ordered Zn0.25Cd0.75S0.5Se0.5 in Fmm2 was studied in PBE+D3(BJ) (remark: doubtful: it includes the strain energy of another functional's geometry), where its formation energy referenced to the P-4m2 phases of Cd2SSe and Zn2SSe equals 4.045 meV/atom. ordered ZnTe0.5Se0.25S0.25 in P-42m was studied in GGA-PBEsol, where its cell volume per atom equals 24.2 Å^3/atom. Within GGA-PBE, titanium diantimonide in I4/mcm is found to have a near-Fermi-level density of states (DOS, window half-width ≈ 0.4 eV) of 0.423 states/eV per atom. A two-dimensional crystal of SnBiSbTe4 in R3m (1 layer) was studied in DFT-LDA, where its ionization potential (IP) equals 5.30 eV. Within GGA-PBEsol, CdZnAsI in R3m is found to have a cell volume per atom of 30.3 Å^3/atom. A two-dimensional crystal of HfSnSeSTe2 was studied in PW91, where its vacuum work function equals 5.56 eV. Within r²SCAN+rVV10, In6Se5S in Cm is found to have a me* of 0.12 m_e. rubidium hexafluorostannate(10-10) in P-3m1 (16.1 Å film) was studied in GGA-PBE, where its ionization potential (IP) equals 7.41 eV. ScAlCl6 in R-3 was studied in GW (G₀W₀@PBE), where its computed Eg equals 5.53 eV. Within PET-OMat-S (machine-learned potential), FeCoNi(11-20) in P3m1 (4.9 Å film) is found to have a surface formation energy of 2.36 J m-2. Within r²SCAN, the (100) surface of Ru3Ga in I4/mmm (3.7 Å film) is found to have a surface formation energy of 2.25 J m-2. IrNi2Cu(1 1 0) in Pmmm (8.4 Å film) was studied in GGA-PBEsol, where its surface formation energy equals 2.23 J m-2. Within r²SCAN, Al substituting for Si (site 2 of 4) in Ir2PtNiSi4 in Pm (1 in 16) is found to have a ΔE_sub of -0.11 eV. hexagonal close-packed titanium(0001) (9.2 Å film) was studied in WC, where its near-Fermi-level density of states (DOS, window half-width ≈ 0.2 eV) equals 1.668 states/eV per atom. ordered Na1.5Li1.5Bi(11-20) in P-6m2 (7.8 Å film) was studied in GGA-PBE, where its ionization potential (IP) equals 3.66 eV. Within GGA-PBEsol, a neutral Si vacancy (next to 2 Ge and 2 Si) in Si3CGe2 in I-4m2 (30-atom cell) is found to have an average nearest-neighbor outward relaxation at the defect site of -0.359 Å and a largest host-atom relaxation distance of 0.521 Å. A sheet of In2GaSe3 in P1 (1 layer) was studied in r²SCAN+D3(BJ), where its average nearest-neighbor distance ⟨dNN⟩ equals 2.512 Å, its out-of-plane distance between the outermost atoms equals 5.138 Å and its lattice parameter a equals 6.801 Å. Within GGA-PBE, HfSnO4 in I4_1/amd is found to have a cell volume per atom of 13.2 Å^3/atom. In the lab, Sn (I41/amd) shows a work function of 4.4 eV (clean surface in vacuum). face-centered cubic tin(0 0 1) (9.5 Å film) was studied in GGA-PBEsol (remark: doubtful), where its vacuum work function equals 4.16 eV. Br substituting for S in chalcopyrite copper aluminum disulfide (1 in 16) was studied in PBE+D3(BJ) (remark: doubtful), where its total magnetic moment per cell equals 0.003 μ_B and its max. atomic spin moment ms equals 0.000 μ_B. Within GW (G₀W₀@PBE), W3MoSe6Te2 in Pm is found to have a computed Eg of 1.11 eV. Within GGA-PBE, ZrTiN(1 0 0) in Pmn2_1 (4.8 Å film) is found to have a surface formation energy of 2.20 J m-2. B substituting for C (next to 2 Si and 2 Sn) in Sn4Si4C5Ge3 in Pm (1 in 10) was studied in DFT-LDA, where its near-Fermi-level density of states (DOS, window half-width ≈ 0.4 eV) equals 0.101 states/eV per atom. In experiments on HfO2 (phase not stated), the smallest direct gap is 5.9 eV. Within vdW-DF-cx, HfO2 in Pca21 is found to have a computed direct band gap of 4.549 eV.